Simulation summary

Within HSE06 hybrid DFT, Sr on Hf's site next to Ti on Hf's site in monoclinic HfO2 in P21/c (remark: the host may rearrange around Sr_Hf–Ti_Hf(0); the host may rearrange around Sr_Hf(0)) is found to have a complex binding energy (> 0 is attractive) for Sr(Hf)^0 + Ti(Hf)^0 ⇌ (Sr(Hf)–Ti(Hf))^0 of 0.85 eV. A defect pair of a substitutional chlorine impurity at the oxygen site and a substitutional yttrium impurity at the zirconium site in monoclinic ZrO2 was studied in HSE06 hybrid DFT (remark: the host may rearrange around Cl_O(+3); the host may rearrange around Y_Zr(+1)), where its complex binding energy (> 0 is attractive) for Cl(O)^3+ + Y(Zr)^1+ ⇌ (Cl(O)–Y(Zr))^4+ equals 0.75 eV.